DFT results

[RPBE//rev-vdW-DF2] the reaction N2H4* → 2 NH2* on Rh(111) precovered with 1.9 (Cp) per nm², 1.57 nm² cell (remark: the clean surface's cell may differ in width): change in apparent activation energy relative to the clean surface, both measured from the gas phase = 0.51 eV
[r²SCAN] chlorine-modified silicon (100) (starting surface: clean, p(2×2) asymmetric dimers, amount added: 13.5 atoms/nm²), recoil ejection of SiCl3 from the surface, kick along the outward normal to the group SiCl3 as a whole, which has 1 Si-Si bond to the surface and whose Si lies 1.88 Å below the highest atom, 1.18 nm² cell at 0 K: length of its Si-Si bond to the surface (before the kick) = 2.38 Å, mean Si-Cl bond length within the group before the kick = 2.03 angstrom, net Bader charge on the group before the kick = 0.01 e
[DD-PBE0 on HSE06 geometries] C (Fd-3m), Nb on C's site, charge 0, spin 1/2, about D2d symmetry, nucleus: C with 4 C at 1.53 to 1.55 Å, 4.39 Å from the atom with the most spin, mean of 8 alike: A_iso(¹³C) = 2.33 MHz, axial component b of the carbon-13 hyperfine tensor (A∥ = a + 2b) = 0.24 MHz, Voronoi atomic spin population ρ = 0.001 electrons
[RPBE ΔSCF on r2SCAN+rVV10 geometries] bare NiSi(010), in the setting Pnma, whose b is the shortest axis, Cl atom (bonded to Ta, and to Ni of the surface; Cl-Ta 2.44 Å, Cl-surface Ni 2.31 Å) of intact adsorbed TaCl5, coverage 0.89 per nm² (remark: not checked against measurements; the thin slab distorts; the surface is metastable, as it has a lower form; at best metastable, as a reacted form is lower): ΔE_B(Cl 2p3/2) + Φ(adsorbate-free surface), relative to the average over 5 Cl bonded to Ta in gaseous TaCl5 = -2.50 eV
[r²SCAN] m-zirconium dioxide, diffusion of interstitial vanadium, path: the lowest for long-range travel along one line, charge +2 (remark: a rival form or path lies close; the supercell may bias an open shell's anisotropy; a doubtful electronic state; it may have changed its form; not checked against measurements): activation energy for migration under -2% biaxial strain in the (001) plane = 2.344 eV, activation energy for migration under +2% biaxial strain in the (001) plane = 2.092 eV
[HSE06-D3//r2SCAN+rVV10] acetic acid adsorbed on AlN(0001), with OH on three in four of the top Al atoms and H2O on the rest, coverage 1.00 per nm², intact (remark: not checked against measurements; the slab has an unscreened polarization field; the surface is metastable, as it has a lower form; at best metastable, as a reacted form is lower in r2SCAN+rVV10): binding energy to the surface (negative if bound) = -0.89 eV
[r2SCAN on r2SCAN+rVV10 geometries] polar o-phase (Pca21) ZrO2 (111) film with 6 layers of metal ions and vacuum on both sides, polar axis c, 1×2 cell, with 2 × (OH⁻ added on the positive face and H⁺ added on the negative face), doped with 2 Al for Zr and 1 O vacancy per 92 Å² cell, dopants in the outermost cation layer at the polarization's negative face (remark: not checked against measurements; includes a lasting rearrangement of the host): dissolution energy of α-Al₂O₃ in the host, with monoclinic ZrO2 expelled = 0.536 eV per Al
[r2SCAN+rVV10] clean (0001) surface of cobalt, C atom (bonded to 2 O and C) of intact adsorbed EtCOOH, coverage 1.19 per nm²: d_min(C–O) = 1.25 angstrom, maximum C–O bond length = 1.31 angstrom, d_C-C = 1.49 angstrom, height along the surface normal, measured from the adsorbate-free slab's topmost heavy atom = 2.9 angstrom
[r2SCAN+rVV10] Sr/W co-substituted Pca2₁ HfO2 (Sr on 6.25% of cation sites, W on 6.25% of cation sites), stress-free, one quasi-random Hf28Sr2W2O64 cell: average dynamical charge of Sr, Born (transverse) = 2.64 e, average dynamical charge of Hf, Born (transverse) = 5.24 e, average dynamical charge of W, Born (transverse) = 6.61 e, average dynamical charge of O, Born (transverse) = -2.58 e
[r²SCAN] gallium zinc oxide (amorphous, 1 Ga per 5 Zn), Zn atom (bonded to 4 O; 2.90 Å from the defect) at interstitial H (charge +1; as a hydroxyl; nearest metals Zn at 2.4 Å, Zn at 2.4 Å, Zn at 2.5 Å, Zn at 2.6 Å and Zn at 2.8 Å) (remark: such values missed their lab check; a learned potential made the glass; includes a lasting rearrangement of the glass): ⁶⁷Zn quadrupolar coupling constant C_Q = 16.3 MHz, electric field gradient asymmetry parameter = 0.67
[rev-vdW-DF2] reaction Ir(CH2CHCHCH2)(Cp)* → Ir(CH2CHCCH2)(Cp)* + H* on Ir(211) precovered with 7.7 CO per nm², 1.82 nm² cell (remark: this method missed its lab check on clean surfaces' barriers): reaction barrier measured from the adsorbed reactant = 0.90 eV, apparent activation barrier, referenced to the gas-phase reactant = -1.97 eV
[PBEsol on HSE06 geometries] amorphous SiO2 on amorphous InGaZnO4 (model 2), Mg on Ga's site with added H (charge 0; 3.3 Å into the amorphous InGaZnO4 from the interface; nearest its centre are O at 1.1 Å, O at 2.0 Å and Ga at 2.0 Å) in a stack (remark: atoms' shifts narrowly missed their lab check; one small model of the interface): change in initial-state Zn 2p binding energy caused by the defect at one atom 2.4 Å from its centre = 0.25 eV, change in initial-state O 1s binding energy caused by the defect at one atom 3.0 Å from its centre = -0.11 eV, change in initial-state O 1s binding energy caused by the defect at one atom 3.1 Å from its centre = 0.06 eV, change in initial-state O 1s binding energy caused by the defect at one atom 3.4 Å from its centre = 0.08 eV, change in initial-state O 1s binding energy caused by the defect at one atom 3.7 Å from its centre = 0.12 eV, initial-state O 1s BE shift due to the defect for the atom with the lower of 2 distinct values 3.8 Å from its center = -0.52 eV